Computed values

Compound; Space group; System; Functional; Result
Ni1 Pt7; No. 225; -; r²SCAN; "density 19.90 g/cm3; crystal binding energy relative to isolated atoms 5.60 eV atom⁻¹"
La4 O5; No. 164; -; r²SCAN; "density 6.36 g/cm3; E_hull (compound itself excluded from the hull) 8 meV atom⁻¹; crystal binding energy relative to isolated atoms 6.73 eV atom⁻¹; density of states at the Fermi energy 0.06 per eV per atom"
Al3 O6 Y1; No. 14; no spin; r²SCAN; "density 4.56 g/cm3; crystal binding energy relative to isolated atoms 6.63 eV atom⁻¹"
Mo2Te3; Cmcm; -; r²SCAN+rVV10; "density 7.53 g/cm3; E_hull (compound itself excluded from the hull) 96 meV atom⁻¹; crystal binding energy relative to isolated atoms 4.10 eV atom⁻¹; density of states at the Fermi energy 0.53 per eV per atom"
SrTi2H6; P63/mmc; -; r²SCAN; "density 3.66 g/cm3; E_hull (compound itself excluded from the hull) 70 meV atom⁻¹; crystal binding energy relative to isolated atoms 3.31 eV atom⁻¹; density of states at the Fermi energy 0.05 per eV per atom"
rhenium sulfide selenide (ReSeS); No. 2; -; r²SCAN+rVV10; "density 8.39 g/cm3; E_hull (compound itself excluded from the hull) 26 meV atom⁻¹; crystal binding energy relative to isolated atoms 5.14 eV atom⁻¹"
MgHg7Te8; R3m; -; r²SCAN+rVV10; "density 7.35 g/cm3; E_hull (compound itself excluded from the hull) 3 meV atom⁻¹; crystal binding energy relative to isolated atoms 1.96 eV atom⁻¹; density of states at the Fermi energy 0.00 per eV per atom"
Ni1 O3 Sr1 Zn1; No. 12; -; r²SCAN+U; "density 5.93 g/cm3; E_hull (compound itself excluded from the hull) 60 meV atom⁻¹"
AuAlSi2; Imm2; -; r²SCAN; "density 5.84 g/cm3; E_hull (compound itself excluded from the hull) 278 meV atom⁻¹; crystal binding energy relative to isolated atoms 4.01 eV atom⁻¹; density of states at the Fermi energy 0.17 per eV per atom"
K4 O4 Ti1; No. 114; -; r²SCAN; "density 2.71 g/cm3; crystal binding energy relative to isolated atoms 4.40 eV atom⁻¹"
Be4 Li1 P3; No. 8; -; r²SCAN; "density 2.08 g/cm3; E_hull (compound itself excluded from the hull) 26 meV atom⁻¹; crystal binding energy relative to isolated atoms 3.80 eV atom⁻¹"
Ga1 Si1 Ti2; No. 38; -; r²SCAN; "density 5.17 g/cm3; E_hull (compound itself excluded from the hull) 43 meV atom⁻¹; crystal binding energy relative to isolated atoms 4.86 eV atom⁻¹; density of states at the Fermi energy 0.51 per eV per atom"
Al1 Ba1 Ni2; No. 65; -; r²SCAN; "density 5.34 g/cm3; crystal binding energy relative to isolated atoms 3.94 eV atom⁻¹; density of states at the Fermi energy 0.683 per eV per atom"
Ti2FeCoSi; Cm; -; r²SCAN; "density 6.06 g/cm3; E_hull (compound itself excluded from the hull) 66 meV atom⁻¹; crystal binding energy relative to isolated atoms 5.20 eV atom⁻¹; density of states at the Fermi energy 0.64 per eV per atom"
Ag1 Ge4 Mn5; No. 57; -; r²SCAN; "density 7.45 g/cm3; E_hull (compound itself excluded from the hull) 78 meV atom⁻¹; crystal binding energy relative to isolated atoms 3.53 eV atom⁻¹; density of states at the Fermi energy 0.36 per eV per atom"
Re2RuZn2P3; P2/m; -; r²SCAN+rVV10; "density 10.34 g/cm3; E_hull (compound itself excluded from the hull) 93 meV atom⁻¹; crystal binding energy relative to isolated atoms 4.89 eV atom⁻¹; density of states at the Fermi energy 0.37 per eV per atom"